First-principles data

r2SCAN on r2SCAN+rVV10 geometries predicts that a freestanding rutile-type TiO2 (P42/mnm) nanosheet with (001) faces and a thickness of 9 cation layers (bare) (remark: not checked against measurements) has a specific surface energy (mean of both faces) of 1.60 J/m² and a magnitude of the vacuum-level step across the film of 0.00 eV.
r2SCAN with HSE06 band edges gives antimony substituting for phosphorus in 3C-GaP an only thermodynamically stable charge state of 0.00 e.
r2SCAN gives polar Pca2₁ orthorhombic Hf0.5Zr0.5O2 ((101) film at +3% biaxial strain, one quasi-random Hf16Zr16O64 cell, single domain, axis 1 the long one and 3 along the polarization as counted from fluorite) (remark: not checked against measurements) a C11 of 104 GPa, a C22 of 318 GPa, a C33 of 338 GPa, a C23 of 62 GPa, a C13 of -10 GPa and a C12 of -27 GPa.
HSE06 gives (Li, Sc)-codoped w-ZnO with Li on 8.33% and Sc on 8.33% of cation sites (stress-free, one quasi-random Zn40Li4Sc4O48 cell) (remark: the same calculation in r2SCAN+rVV10 missed its lab check) an ε_xx^∞ (x ⊥ c) of 3.60 and an ε_∞,∥ of 3.66.